Computed values

crystal  symmetry  case  method  remark  result
GaAs  -  vacancy on As's site, net charge +1 e  PBEsol (partly with r²SCAN force constants) + T-matrix  not checked against measurements; the defect's scattering is probably a little low; a charged defect's resonance can depend on the cell's size; a lower structure may have been missed; this charge state may not be the stable one  lowest resonant phonon-scattering frequency (sharp or broad, from the scattering phase shifts) 1.4 THz
adsorbate-free GaN(10$\bar{1}$0)  -  ordered monolayer of the phosphonic acid C12H24F3O3P (R-PO(OH)2 → RPO3H* + H*, R = 12,12,12-trifluorododecyl, H* on a surface anion), molecules packed at 3.04 per nm², 1 to a cell  optB88-vdW on rev-vdW-DF2 geometries  not checked against measurements; protons moved, so the layer isn't quite the equation's product  reaction energy per molecule (from the uncoated surface and the gas, negative if favourable) -6.64 eV
Rh(CH$_{2}$CHCH$_{2}$)$_{3}$(a) → Rh(CH$_{2}$CHCH$_{2}$)$_{2}$(CH$_{2}$CHCH)(a) + H(a) on the Rh(111) surface with a preadsorbed oxygen density of 10.2 atoms/nm²  -  slab cell with a surface area of 1.57 nm²  rev-vdW-DF2  this method missed its lab check on clean surfaces' barriers; the clean surface was searched harder than the layer; it binds differently on the clean surface  energy of the transition state less that on the clean surface, both relative to the gas -0.01 eV
silicon (111) capped with OH, one group per top silicon atom  -  recoil ejection of Si from the surface, single MD trajectory, 13.62 eV outward normal recoil of Si (4 Si-Si surface bonds, depth 2.92 Å below the top atom), cell area 1.15 nm², 0 K  r²SCAN molecular dynamics  -  gain in potential energy (at 5.67 fs) 1.32 eV; gain in potential energy (at 11.76 fs) 3.28 eV; gain in potential energy (at 17.34 fs) 4.91 eV; gain in potential energy (at 25 fs) 6.51 eV; gain in potential energy (at 33.74 fs) 7.21 eV; gain in potential energy (at 42.36 fs) 7.84 eV
cubic Y$_{2}$O$_{3}$  -  $\mathrm{F_{O}}$–$\mathrm{Zr_{Y}}$ center, charge -1, spin 1/2, on the Y site with 6 O at a mean 2.28 Å, about C1 symmetry, nucleus: Y with 6 O at 2.23 to 2.36 Å, 3.76 Å from the atom with the most spin  HSE06  hardly checked against measurements for such a metal; the orbital term is left out, and may be large; the isotropic part lacks core polarization  isotropic ⁸⁹Y hyperfine coupling a -17.8 MHz; axial ⁸⁹Y hyperfine coupling b (A∥ = a + 2b) -2.48 MHz
InGaZnO$_{4}$  P2/m  $\mathrm{Sn_{In}}$–$\mathrm{W_{In}}$ center, ordered cations, on the In site with 6 O neighbours (mean 2.19 Å) and the In site with 6 O neighbours (mean 2.19 Å), spin 1 μB at q = +3 and 2 μB at q = +2, metastable configuration at q = +3  DD-r²SCAN  the pair isn't bound at some charges  mass-weighted displacement ΔQ between the charge states (+3/+2) 2.36 amu^½ Å; largest displacement of an atom between the charge states (+3/+2) 0.16 Å
adsorbate-free RuAl(110)  -  ordered monolayer of the thiol C18H38S (R-SH → RS* + ½ H2, R = octadecyl), molecules packed at 3.99 per nm², 1 to a cell  rev-vdW-DF2  r2SCAN+rVV10's magnetism here may be an artefact  number of gauche bonds in the tails 0 per cell; mean number of bonds to the surface 2 per molecule; mean bond length from the molecule's S to the surface's Ru 2.33 Å
MgF$_{2}$(110)  -  reaction Mg* + 2 F* + 2 H(Me2amd)(g) → Mg vacancy + Mg(Me2amd)2(g) + 2 HF(g) (Me2amd = N,N'-dimethylacetamidinate) at a top Mg atom (originally bonded to 5 F), 1.58 nm² slab cell  ωB97M-V//r²SCAN+rVV10  r2SCAN+rVV10 missed its lab check on which materials etch  overall reaction energy per atom removed 6.18 eV
freestanding ZnO thin film with (10$\bar{1}$0) orientation and 6 cation layers derived from the wurtzite structure (P63mc)  -  (2×1) slab cell, clean, 1 In-for-Zn and 1 N-for-O substitutions per 34 Å² surface unit cell, dopants in the surface cation plane  r²SCAN+rVV10  not checked against measurements  solution energy (taking up bixbyite In2O3 and NH3 and giving off wurtzite ZnO and H2O) 1.684 eV per In; change on doping in the vacuum-level step (face near the dopants minus far face) -0.07 eV
reaction H$_{2}$* → 2 H* on Al/Sc-terminated Al$_{3}$Sc(111) precovered with 4.3 N(CH$_{3}$)$_{2}$ per nm²  -  slab cell with a surface area of 1.16 nm²  RPBE//rev-vdW-DF2  not checked against measurements  reaction energy (each species adsorbed separately) -0.25 eV
amorphous oxide with a metal composition of In:Ga:Zn = 2:3:1  -  Ga atom (neighbours O at 1.83, 1.84 and 1.85 Å; H at 1.62 Å; nearest metal Ga at 3.19 Å; 1.62 Å from the defect) at an O vacancy holding one H (charge +1; as H on metal; the missing O was bonded to 2 In and 2 Ga; nearest metals Ga at 1.9 Å, In at 2.3 Å, Ga at 2.5 Å, In at 2.8 Å and Ga at 3.6 Å)  LAK on r²SCAN geometries  such values missed their lab check; a learned potential made the glass  quadrupole coupling C_Q of ⁷¹Ga 2.9 MHz; field-gradient asymmetry η 0.64
fluorite CaF$_{2}$  -  $\mathrm{Pd_{Ca}}$ defect  HSE06  this charge state isn't settled  distance from the Pd atom to its nearest neighbour, Ca (charge -4) 2.79 Å; displacement of the Pd atom from the lattice site (charge -4) 1.23 Å
Ga dangling bond with three N back-bonds plus an added S atom near the interface between Si$_{3}$N$_{4}$ and the polar faces of GaN  -  interface 1 (Si$_{3}$N$_{4}$ on Ga-polar GaN(0001)), 0.6 Å into the GaN  r²SCAN  one site in one model; the site was built around H, so may be tight; a lower structure may be missing; the passivant also bonds to other atoms; not checked against measurements  binding energy (positive if bound) relative to a free S atom (charge 0 before and after) 3.01 eV
hydroxylated wurtzite ZnO(0001), with 5.6 bridging OH per nm²  -  surface Zn atom (bonded to 3 O, and to Cl of the adsorbate; 1.4 Å below the adsorbate-free surface's top heavy atom; Zn-O 1.92 to 1.96 Å, Zn-adsorbate Cl 2.41 Å) beside intact adsorbed HfCl4, coverage 0.92 per nm²  r²SCAN ΔSCF on r²SCAN+rVV10 geometries  its lab check passed, but had no case like this; the slab has an unscreened polarization field; the slab's own field lowers the top's lines by roughly 0.2 eV against the substrate's; a bond of the surface opens  core-level Zn 2p3/2 binding-energy shift (relative to the substrate's own line) 0.43 eV; initial-state part of the Zn 2p3/2 shift (relative to the substrate's own line) 0.41 eV
Ga-Zn-O in the amorphous phase (Ga:Zn at. ratio 5:1)  -  Ga atom (with a share of the trapped electrons; neighbours O at 1.90, 1.91, 1.94 and 2.24 Å; nearest metal Ga at 2.76 Å; 1.72 Å from the defect) at an O vacancy with one H 2.4 Å away (charge -1; as H on metal; the missing O was bonded to 3 Ga; the metals nearest to the vacant site are Ga at 1.5 Å, Ga at 1.7 Å, Ga at 2.1 Å, Ga at 3.1 Å and Zn at 3.4 Å)  LAK ΔSCF on r²SCAN geometries  not checked against measurements; a learned potential made the glass; metals trap two of the electrons; without the cell's charged background, about 0.2 eV higher per unit of positive charge  core-level Ga 2p binding-energy shift (relative to its element's mean in the defect-free film) -0.40 eV
reaction CuCl* → Cu* + Cl* on Al/Cu-terminated η2-CuAl(001) (axes b < c < a)  -  -  harmonic transition-state theory on RPBE//rev-vdW-DF2  -  log10 of the forward rate constant in s⁻¹ (200 °C) 7.5; log10 of the forward rate constant in s⁻¹ (300 °C) 8.4; log10 of the forward rate constant in s⁻¹ (400 °C) 9.0; log10 of the backward rate constant in s⁻¹ (300 °C, per site at unit coverages) 9.5; log10 of the reaction probability per collision from the gas (300 °C) 0.0